Simulation summary

| formula | system | theory | remark | result |
|---|---|---|---|---|
| C_Si defect near the SiO₂/4H-SiC(11-20) interface after nitridation of the SiO₂ | distance to interface 1: 6.8 Å, within 4H-SiC, site coordination: 4 C | HSE06 | one site in one model | net spin moment (charge state 0) 0.00 μB; length of the C atom's shortest bond, to C (charge state 0) 1.649 Å; intrinsic atomic orbital (IAO) charge of the C atom (charge state 0) 0.10 e |
| phosphorus substituting for silicon with added hydrogen close to the interface between HfO₂ and Si(001) | top interface HfO₂/Si(001), no. 1, 0.4 Å on the Si side | HSE06 | one site in one model; the passivant doesn't stay bonded at the defect | net spin moment (charge state +2) 0.00 μB |